Computed values

crystal  symmetry  theory  result
RbSrScCl6  P-31c  r²SCAN+rVV10  electron mass m* in the basal (ab) plane 39 m_0
tetragonal La2TiPdAs2O2  P-4m2  r2SCAN  m_h* (ab plane) 0.51 m_0
hexagonal Y3CoGa3Sn2  P-62m  r2SCAN  interband ε_2 at 0.5 eV 15; interband ε_2 at 0.75 eV 18; interband ε_2 at 1 eV 21; interband ε_2 at 1.25 eV 21; interband ε_2 at 1.5 eV 25; interband ε_2 at 2 eV 25
NaBaCrH6  F-43m  r²SCAN shifted to the HSE06 gap  long-wavelength refractive index 1.80; optical permittivity ε_opt 3.23; real refractive index (589 nm) 1.84; Abbe number V_d 30; direct-transition absorption onset at α = 1 × 10⁴ cm⁻¹ 5.14 eV; calculated absorption threshold measured from the band-gap energy 0.34 eV